Calculated properties

Calculations on Ru2NiAl3 (P4/mmm) (on the lattice of Fe2NiAl3) with rSCAN yield a density of electronic states g(E) within roughly 0.2 eV on either side of the Fermi level of 0.466 states/eV per atom.
Calculations on BaSr2MgSb2O (I4mm) with r2SCAN yield a V/N of 30.4 Å^3/atom.